Calculated properties

monoclinic zirconia, complex of a substitutional Mg impurity at the Zr site and an O monovacancy, charge +1, spin 1/2, on the O site with 3 Zr at a mean 2.09 Å, about C1 symmetry, nucleus: Zr with 7 O at 2.04 to 2.28 Å, 4.64 Å from the atom with the most spin; PBEsol on HSE06 geometries (remark: this charge is never the stable one; the isotropic part is numerically unsure by about 3 MHz; the isotropic part lacks core polarization); isotropic ⁹¹Zr hyperfine coupling a: -2.34 MHz
hydroxylated α-cristobalite SiO2(101) (single silanols, 4.9 OH/nm²), reaction Y-O-H* + Ti(OMe)4 → Y-O-Ti(OMe)3* + MeOH (next cycle's ligand exchange; following O-H* + YCp3 → O-Y(C5H5)2* + CpH and then O-Y(C5H5)2* + H2O → O-Y(C5H5)(OH)* + CpH and then O-Y(C5H5)(OH)* + H2O → O-Y(OH)2* + CpH; the grafted Y is bonded to three O and one OH of the surface), computational cell spanning 1.63 nm^2; r2SCAN+rVV10 (remark: this method missed its lab check on barriers; a surface group had already gained or lost an atom, unlike in the equation; the reference surface relaxed to a lower form; the starting fragment isn't quite the equation's); activation barrier (from the adsorbed state): 0.91 eV; transition-state energy (relative to the separated reactants): -1.49 eV; reverse barrier (from the adsorbed products): 0.20 eV; overall barrier (largest rise from any state to a later one, desorption included): 1.32 eV
HfO2 on In-terminated InAs(001), O atom (bonded to 1 Si at 1.68 Å and 2 Hf at 2.15 to 2.40 Å; bonded to the added Si; 1.3 Å into the amorphous HfO2 from the interface) at an In dangling bond (backed by two As and one O) with Si in place of the In (charge +1; spin moment 1 μB; 0.1 Å into the InAs from the interface) in a stack; HSE (remark: one small model of the interface); intrinsic-atomic-orbital (IAO) charge of O (ground state): -0.88 e
V_O–2H complex near the interface of SiO2 on the polar Al0.25Ga0.75N faces, 1.0 Å inside a-SiO2, from interface 1, the metal face (0001) of Al0.25Ga0.75N against SiO2; r²SCAN (remark: one site in one model; includes a wider rearrangement of the stack; not checked against measurements); binding energy (positive if bound) relative to 2 free H atoms (charge +2 before and after): 5.73 eV; binding energy (positive if bound) relative to 2 free H atoms (Fermi level at mid-gap of Al0.25Ga0.75N): 5.73 eV
neighbouring Fe_W + O_Se defect pair in a free-standing 2H-WSe2 monolayer; rev-vdW-DF2 (remark: not checked against measurements); formation energy when neutral (from bcc Fe, O2 gas, bcc W and solid Se): 0.51 eV
a single W adatom on W(110) with Mo in a quarter of its top layer; RPBE (remark: the same calculation in r2SCAN+rVV10 missed its lab check on metal adatoms; the added element's arrangement is assumed); adsorption energy from the free atom (negative if bound): -6.407 eV
gas-phase oxidative addition Rh(hfac)(CO) + N2H4 → Rh(hfac)(NH2)2(CO), hfac: hexafluoroacetylacetonate; transition-state theory with Eckart tunneling on ωB97M-V//ωB97X-D3(BJ) (remark: this method missed its lab check on rates; spin-contaminated; may be far slower at low pressure; the pair may be trapped as a complex); log10 of the reaction probability per collision (100 °C, high-pressure limit): -10.7; log10 of the reaction probability per collision (200 °C, high-pressure limit): -9.6; log10 of the reaction probability per collision (300 °C, high-pressure limit): -8.9; log10 of the reaction probability per collision (400 °C, high-pressure limit): -8.3
GaSb (F-43m) with Be on 6.25% of the Ga sites (1.1×10²¹ cm⁻³), periodic array of neutral dopants, at the undoped r2SCAN+rVV10 lattice, no spin-orbit coupling; HSE06 on r2SCAN geometries (remark: not checked against measurements); energy of the conduction valley at L relative to the band edge (undoped host): 0.178 eV; change on doping in the energy of the conduction valley at L relative to the band edge: -0.066 eV; energy of the conduction valley at 0.81 of the way from Γ to X relative to the band edge (undoped host): 0.527 eV; change on doping in the energy of the conduction valley at 0.81 of the way from Γ to X relative to the band edge: -0.097 eV